Computed values

single arsenic vacancy near the interface of fully strained In₀.₅Ga₀.₅P on (001)-oriented GaAs, 4.9 Å into the GaAs from interface 1, at a site bonded to 4 Ga; TASK (remark: one site in one model; shallow levels aren't counted; the defect moves or rebonds away from this site); stable charge with the Fermi level at the VBM of GaAs: 1 e; stable charge with the Fermi level at the CBM of GaAs: -3 e
V_As–2H complex near the Al₂O₃/As-terminated GaAs(001) interface, 0.7 Å into the GaAs from interface 1, the upper As-terminated (001) face of GaAs against Al2O3; HISS (remark: one site in one model; shallow levels aren't counted); stable charge with the Fermi level at the VBM of GaAs: 1 e; stable charge with the Fermi level at the CBM of GaAs: -1 e